Calculated properties

Crystal, Space group, System, Functional, Remark, Result
orthorhombic BaBiO2Cl, "Cmcm, No. 63", -, PET-MAD-S 1.6 (machine-learned potential), -, mean atomic volume 22.1 Å^3/atom
hexagonal ordered Na0.5Li0.5NbO2, "P-6m2, No. 187", 2 + 2 superlattice, PET-MAD-S 1.6 (machine-learned potential), -, incompressibility 136 GPa
WV, Fd-3m, -, hybrid DFT (HSE06), doubtful, mean carrier speed at the Fermi energy 5.910 10⁵ m/s
Mg2HfO4, Pbam, -, DFT (r2SCAN), -, formation energy per atom -3.23 eV/atom
tetragonal Rb2LiOCl, "P4/mmm, No. 123", -, DFT-LDA, -, formation energy per atom -1.74 eV/atom
rhombohedral Pd2Ni3Sn2, "R-3m, No. 166", -, HISS+SOC, -, density of electronic states g(E) within roughly 0.2 eV on either side of the Fermi level 0.359 states/eV per atom
orthorhombic NbRu2CN2, "Amm2, No. 38", -, DFT-LDA, doubtful: it includes the strain energy of another functional's geometry, formation energy per atom -0.35 eV/atom
Zn2SSe, P3m1, +1.5% uniaxial strain along [0001], MACE-MPA-0 (machine-learned potential), -, mean atomic volume 22.2 Å^3/atom